Calculations on LiYZr11O23 in P1 with r2SCAN yield an atomic volume of 12 Å³ per atom.
Calculations on the (001) surface plane of ScZr3C4 in I4/mmm with r2SCAN (remark: on the ScZrC2 side of (001), N next to Zr, H to C) yield a r2SCAN final-state (FS) energy of NH3 split into neighbouring adsorbates of -0.58 eV.
With r2SCAN, we obtain for TaW4 in R-3m a formation energy per atom of -0.1 eV atom⁻¹.
With HSE06, we obtain for CoCuAl2 in Fm-3m a theoretical band gap of 0.0 eV.
Calculations on the (110) surface plane of L21 Co2HfGa with r2SCAN (remark: on (110), next to Co and Hf) yield a r2SCAN final-state (FS) energy of NH3 split into neighbouring adsorbates of -1.97 eV.
Calculations on K3Sr16Sm5SbAsS22 in Cm with r2SCAN+rVV10 yield a ρ of 4.03 g/cm^3 and an energy relative to competing phases of 30 meV/atom.
Calculations on CsMg4Sb3 in P4/mmm with r2SCAN+rVV10 yield a ρ of 3.91 g/cm^3, an energy relative to competing phases of -10 meV/atom and an E_coh per atom of 2.68 eV atom⁻¹.
With r2SCAN+U, we obtain for V3As2O9 in P4bm a formation energy per atom of -2.1 eV atom⁻¹.